compound; symmetry; case; method; E_strained − E_unstrained [meV atom⁻¹]; average in-plane stress (tensile positive) [GPa]
trigonal Ge2 Si1; No. 156; (0001) biaxial strain, ε = -1.5%; Tersoff (force field); 6.134; -3.079
monoclinic S1 Se1 Zr1; No. 11; (100) in-plane biaxial strain of +1.5%, no out-of-plane cell relaxation; r²SCAN+D3(BJ); 5.095; 2.173
tetragonal silver aluminium selenide; No. 115; (001) biaxial strain, ε = +1.2%; DFT-r2SCAN; 1.414; 0.779
CdGeN2; I-42d; +1.6% biaxial strain in the (001) plane; DFT-r2SCAN; 3.202; 2.503